First-principles data

Within DFT (r2SCAN), the Al6MnC4(0001) surface in P-3m1, trigonal is found to have a WF of 3.51 eV.

Within hybrid DFT (HSE06), HgZn2Sb3 in P21/c is found to have a calculated bandgap energy of 0.59 eV.

Hf3Al8N12 in P31m, trigonal was studied in DFT (r2SCAN), where its crystal density equals 5.78 g/cc and its energy of cohesion equals 6.15 eV atom⁻¹.

Al4Ni5Ge in R-3m, rhombohedral was studied in DFT (r2SCAN), where its heat of formation equals -0.55 eV atom⁻¹.

AlLa2I3 in P-3m1, trigonal (wavelength: 555, thickness: 200) was studied in r2SCAN, for the best-conducting or the mean polarisation (remark: above a zero of ε1 at 0.99 eV that is too damped to count), where its lowest plasmon excitation energy (polarization-averaged or polarized along the best-conducting direction) equals 14.38 eV.

Ga2Bi7O11 in Cc, monoclinic was studied in r2SCAN+rVV10, where its atomic volume equals 16.4 Å³ per atom.

GaAuZn2Te4 in I-42m, tetragonal was studied in hybrid DFT (HSE06), where its calculated smallest direct gap equals 1.32 eV.

Experiment gives TlS (I4/mcm) a formation enthalpy of -52.72 kJ/mol (298 K). Within r2SCAN+rVV10, TlS in P63/mmc, hexagonal is found to have a heat of formation of -0.20 eV atom⁻¹.

Within DFT-PBEsol, MoInN2 in P3m1, trigonal is found to have an atomic volume of 12.8 Å³ per atom.

Within DFT (r2SCAN), Ga2AgLiSe4 in I-4, tetragonal is found to have a G-modulus of 19 GPa and an elastic modulus (E) of 50 GPa.

SnRb2Te4 in C2/m, monoclinic was studied in r2SCAN+rVV10, where its atomic volume equals 42.5 Å³ per atom.

gamma-Nb4N3 in I4/mmm, tetragonal was studied in DFT (r2SCAN), where its r2SCAN pairing gap variation over the Fermi surface, with spin-orbit correction if any equals 120 %, its defect-free London length λL equals 49 nm, its r2SCAN superconducting coherence length in the clean limit, including any spin-orbit correction equals 41 nm, its λ × mean-squared phonon energy from r2SCAN (SOC correction included, if any) equals 783 meV² and its ω_log (r2SCAN, with any SOC correction) equals 20.7 meV.